* H added to a threefold-coordinated C atom (bonded to three Si) near the interface of SiO2 with the polar surfaces of 4H-SiC (model 4), 0.9 Å deep in 4H-SiC, interface 2, C-face (000-1) 4H-SiC/SiO2: DFT-HSE06 (remark: one site in one model; a lower structure may be missing; this method missed its lab check) binding energy (positive if bound) relative to interstitial H 7.2 Å into the 4H-SiC (Fermi level at the VBM of 4H-SiC) 2.79 eV, binding energy (positive if bound) relative to interstitial H 7.2 Å into the 4H-SiC (Fermi level at mid-gap of 4H-SiC) 4.36 eV, binding energy (positive if bound) relative to interstitial H 7.2 Å into the 4H-SiC (Fermi level at the CBM of 4H-SiC) 1.83 eV